Computed values

stannite-type Cu₂HgSnSe₄ (+4.5% axial strain in the [001] direction) was studied in DFT-LDA, where its strain energy equals 5.653 meV per atom and its σ (uniaxial, tension positive) equals 1.826 GPa.
Within DFT (PBEsol), trigonal Cd3 Se2 Te1 [P3m1] ((0001) in-plane biaxial strain of +3%) is found to have a strain energy of 12.93 meV per atom and a mean in-plane stress (negative in compression) of 2.247 GPa.
C [R-3m] (+1% uniaxial strain along [1-100], other dimensions held) was studied in GFN1-xTB (tight binding), where its strain energy equals 3.060 meV per atom and its σ (uniaxial, tension positive) equals 11.17 GPa.
monoclinic ordered In₀.₅Al₁.₅O₃ [Cm] ((001) in-plane biaxial strain of -0.8%) was studied in SevenNet-l3i5 (machine-learned potential), where its strain energy equals 0.556 meV per atom and its mean in-plane stress (negative in compression) equals -1.078 GPa.
Within Stillinger-Weber (force field), Cd2Zn2Se3Te [Cm] (-4.5% biaxial strain in the (001) plane, other dimensions held) is found to have a strain energy of 52.30 meV per atom and a mean in-plane stress (negative in compression) of -7.636 GPa.
Within DFT (PBEsol), Cu2BiS3 [P21/c] (+0.75% uniaxial strain along [100]) is found to have a strain energy of 0.126 meV per atom and a σ (uniaxial, tension positive) of 0.284 GPa.
Within SevenNet-0 (machine-learned potential), Mn2AuZn [P4/mmm] (+2.25% uniaxial strain along [110], other dimensions held) (remark: not the ground state) is found to have a strain energy of 3.195 meV per atom and a σ (uniaxial, tension positive) of 2.828 GPa.
Within MACE-MPA-0 (machine-learned potential), Mg2CdZn3O6 [P3m1] (-1% biaxial strain in the (11-20) plane) is found to have a strain energy of 1.866 meV per atom and a mean in-plane stress (negative in compression) of -2.869 GPa.